First-principles data

We ran GGA-PBEsol on the band of the antisymmetric N-C stretch of CH3 bonded to N (mixed with the rock of CH3 bonded to N; the lower in wavenumber of 2 such; one mode per cell) at the reacting site after the step Hf(NMe2)4 → Hf(NMe2)3* + NMe2* on Ru(0001) with 0.25 ML of O in hcp hollows, (2×2) (cell area 1.0 nm²) (remark: the product may have lower forms) and found that its average bond length for the stretching mode is 1.468 Å. When AlCl3F* → AlCl3* + F* on Al-terminated Al3Ta(110) with 8.6 F nm⁻² preadsorbed (surface cell area 1.4 nm²) is calculated with harmonic transition-state theory on optB88-vdW//rev-vdW-DF2 (remark: the same calculation in rev-vdW-DF2 missed its lab check on clean surfaces' barriers; the surface itself rearranges; an adsorbed state may be short-lived; only an estimate, as no saddle converged; may be too fast, as any rise to the separated fragments isn't counted), the log10(k_f/s⁻¹) at 200 °C is -6.4, the log10(k_f/s⁻¹) at 300 °C is -2.9 and the log10(k_f/s⁻¹) at 400 °C is -0.5. When a vacant O site near the interface of orthorhombic-phase HfO2(100) on amorphous SiO2 (within a-SiO2, 5.7 Å beyond interface 1, first shell of 2 Si) is calculated with r²SCAN (remark: one site in one model; includes a wider rearrangement of the stack; not converged with the cell's size; the same calculation in HSE06 missed its lab check), the effective Hubbard correlation energy U of the defect at charge 0 is 3.46 eV and the effective Hubbard correlation energy U of the defect at charge -1 is -0.47 eV. When t-ZrO2:Y (P42/nmc) with 12.5% Y on the cation sublattice and 3.12% charge-compensating V_O on the O sublattice (Zr28Y4O62 SQS supercell, one configuration, matched to the polar phase's (001) plane at -2% biaxial strain, own lowest-energy orientation) is calculated with r²SCAN (remark: not checked against measurements), the shortest pseudocubic lattice parameter is 5.010 Å, the pseudocubic lattice parameter b_pc, with a_pc ≤ b_pc ≤ c_pc is 5.192 Å and the largest pseudocubic lattice parameter is 5.205 Å. When the reaction SH* → S* + H* (decomposition of an adsorbed fragment; the group's H moves to a surface P atom that is three or more bonds from its site, and its S atom bonds to a surface In atom that is two bonds from its site) at two bonded surface atoms (In-SH and P-H) on otherwise clean InP(110) (1.47 nm² cell) is calculated with r²SCAN+rVV10 (remark: this method missed its lab check on barriers), the energy barrier measured from the start of the path is 0.56 eV and the ΔE‡_rev (referenced to an intermediate) is 0.06 eV. When Ni on Ce's site in ceria (CeO2) (space group Fm-3m) (in the growth that favours it most, with chemical potentials relative to the elements of -1.31 eV for Ni and -8.97 eV for Ce) is calculated with r²SCAN with HSE06 band edges (remark: an unsure finite-size correction; not checked against measurements), the charge-state +6 formation energy (E_F at the VB maximum) is -2.37 eV. When the gas-phase dissociative ionization e⁻ + NbCl5(NMe3) → NbCl4(NMe3)⁺ + Cl + 2 e⁻ is calculated with B2GP-PLYP-D3(BJ)//ωB97X-D3(BJ) (remark: not checked against measurements), the 0 K thermochemical threshold energy is 9.86 eV. We ran LAK on r²SCAN geometries on a Ga atom (bonded to 4 O at 1.77 to 1.89 Å) in amorphous In-Ga oxide (In:Ga = 1:2) (defect-free, quenched sample 5) (remark: such values missed their lab check; a learned potential made the glass; the sign means little, as η is near 1) and found that its C_Q (e²qQ/h) of ⁷¹Ga is -22.0 MHz. When a Gd_Sr center in cubic SrTiO3 (space group Pm-3m, no. 221) is calculated with HSE, the nearest-neighbor Gd-O distance (charge state +1) is 2.39 Å and the displacement of Gd from the lattice site in charge state +1 is 0.18 Å. We ran PBEsol ΔSCF on r²SCAN+rVV10 geometries on a C atom (bonded to 2 H and 2 C; one of 2 alike) of intact adsorbed Ru(EtCp)2 on bare, unpassivated (111) Cu2O (θ = 0.81 nm⁻²) (remark: its lab check passed, but had no case like this; another termination may be more stable; the surface is metastable, as it has a lower form) and found that its C 1s BE (vs. E_vac of the adsorbate-free surface, one-point calibration to experiment) is 290.21 eV. When an O atom (neighbours Zn at 1.94 Å (which has 4 O), Zn at 1.95 Å (4 O), In at 2.08 Å (5 O)) in amorphous In-Zn oxide (In:Zn = 2:1) (defect-free, quenched sample 7, 1 eV broadening, energy scale calibrated to ZnO's measured peak) is calculated with LAK with a full core hole on r²SCAN geometries (remark: not checked against measurements; a learned potential made the glass), the X-ray absorption cross-section σ at O K-edge peak 1 of 4 is 1.07 Mb, the cross section at the 2nd of 4 maxima in the O K-edge NEXAFS is 0.57 Mb, the oxygen K-edge X-ray absorption cross section at peak 3 of 4 is 0.62 Mb and the oxygen K-edge X-ray absorption cross section at peak 4 of 4 is 0.48 Mb. When gaseous Sn(SiMe3)Cl3 (name: trichloro(trimethylsilyl)tin) is calculated with binary-encounter-Bethe (BEB) theory on G0W0 levels//ωB97X-D3(BJ) (remark: not checked against measurements), the Maxwellian electron-impact ionization rate coefficient at T_e = 2 eV is 5.4e-16 m³/s, the Maxwellian electron-impact ionization rate coefficient at T_e = 3 eV is 5.1e-15 m³/s, the Maxwellian electron-impact ionization rate coefficient at T_e = 5 eV is 3.6e-14 m³/s and the Maxwellian electron-impact ionization rate coefficient at T_e = 10 eV is 1.9e-13 m³/s. We ran PBEsol on r²SCAN geometries on Sb on N's site in Ta4N5 (space group I4/m) (the lowest of the inequivalent sites) (remark: not checked against measurements) and found that its solution energy of Sb relative to bulk Sb and N2 is 7.51 eV. When a single Ti atom adsorbed on Ta(100) is calculated with transition-state theory on r²SCAN+rVV10 (remark: this method missed its lab check on barriers), the rate constant k_hop(25 °C) per path, easiest direction is 2.5 s⁻¹, the rate constant k_hop(100 °C) per path, easiest direction is 720 s⁻¹, the rate constant k_hop(250 °C) per path, easiest direction is 450000 s⁻¹ and the rate constant k_hop(400 °C) per path, easiest direction is 1.6e+07 s⁻¹. We ran r²SCAN+rVV10 on an Al atom (in C6H19AlN3; bonded to 3 N, and to O of the surface) of reacted Al(NMe2)3 (turned into C6H19AlN3 (with H from the slab, on Hf and O)) on OH-terminated amorphous HfO2 (6.7 OH nm⁻²) (θ = 0.84 nm⁻²) (remark: one small patch, and a learned potential made the glass; other products may be lower) and found that its smallest bond length d(Al–N) is 1.79 Å, its longest Al–N bond length is 1.96 Å, its interatomic distance of the Al-O bond (adsorbate to substrate) is 1.74 Å and its Δz above the uppermost heavy atom of the adsorbate-free surface is 1.4 Å. When C on Pb's site in rock-salt PbSe (space group Fm-3m) is calculated with DD-RSH-CAM (remark: a further charge may be stable; this method missed its lab check), the maximum stable charge state is 2 e.